{"formula": "wurtzite zinc(II) oxide", "sg": "P6_3mc", "case": "Ag incorporated on the Zn sublattice next to an O-site vacancy (Ag_Zn–V_O), charge +1, atom: Ag with 3 O at 2.28 Å, part of the defect", "xc": "r²SCAN ΔSCF", "remark": "such values missed their lab check, which had only other elements", "ΔE_B(Ag 3d) relative to Ag_Zn (q = -1) [eV]": 1.88, "initial-state contribution to the Ag 3d core-level shift relative to substitutional Ag on the Zn site in charge state -1 [eV]": 2.28, "final-state contribution to the Ag 3d core-level shift relative to Ag on the Zn site in charge state -1 [eV]": -0.40}